Calculated properties

orthorhombic TiVW2N2(100) surface [Imm2], 6.3 Å thick film by r2SCAN+rVV10 (remark: doubtful: it includes the strain energy of another functional's geometry) → γ_surf 2.4 J m-2
orthorhombic InAl2PAs2(100) surface [Imm2], 8.2 Å thick film by PET-OMat-S (machine-learned potential) → γ_surf 0.6 J m-2
rhombohedral Cs4CdAsP(11-20) surface [R3m], 6.2 Å thick film by DFT (r2SCAN) → γ_surf 0.2 J m-2
cubic AuAlGa(110) surface [F-43m], 10.6 Å thick film by PBEsol+D3(BJ) (remark: doubtful: it includes the strain energy of another functional's geometry) → γ_surf 1.6 J m-2
orthorhombic Fe3Ni(010) surface [Cmmm], 7.8 Å thick film by WC (remark: doubtful: it includes the strain energy of another functional's geometry) → γ_surf 2.6 J m-2
wolframite-type scandium orthotantalate(001) surface [P2/c], 7.7 Å thick film by PET-OMAD-S (machine-learned potential) → γ_surf 1.5 J m-2
orthorhombic calcium difluoride(001) surface [Pnma], 10.4 Å thick film by DFT (LDA) (remark: doubtful: it includes the strain energy of another functional's geometry) → γ_surf 0.7 J m-2; vs lab value: CaF2 (fluorite, Fm-3m): surface energy 0.45 J/m² (controlled cleavage)
tetragonal PdAu(100) surface [P4/nmm], 5.7 Å thick film by revPBE (remark: doubtful: it includes the strain energy of another functional's geometry) → γ_surf 1.0 J m-2
TiMoN2 [P-6m2], (11-20) surface, 4.3 Å film by DFT (PBEsol) → γ_surf 3.0 J m-2
L21 VCo2Al(110) surface, 6.0 Å thick film by DFT (r2SCAN) (remark: doubtful: it includes the strain energy of another functional's geometry) → γ_surf 2.7 J m-2
rock-salt silver(I) chloride(001) surface [Fm-3m], 13.6 Å thick film by TPSS (remark: doubtful: it includes the strain energy of another functional's geometry) → γ_surf 0.1 J m-2
tetragonal NbNO(110) surface [I41md], 7.0 Å thick film by DFT (PBEsol) (remark: doubtful: it includes the strain energy of another functional's geometry) → γ_surf 1.5 J m-2
cubic thallous chloride(001) surface [Fm-3m], 9.8 Å thick film by WC (remark: doubtful: it includes the strain energy of another functional's geometry) → γ_surf 0.1 J m-2
orthorhombic AgSi4(100) surface [Fmmm], 7.4 Å thick film by SCC-DFTB (tight binding) → γ_surf 0.4 J m-2
trigonal Ge5Si2C(11-20) surface [P3m1], 7.5 Å thick film by DFT (LDA) (remark: doubtful: it includes the strain energy of another functional's geometry) → γ_surf 0.7 J m-2
tetragonal K2MgCl4(100) surface [I4/mmm], 4.9 Å thick film by PBE+D3(BJ) (remark: doubtful: it includes the strain energy of another functional's geometry) → γ_surf 0.3 J m-2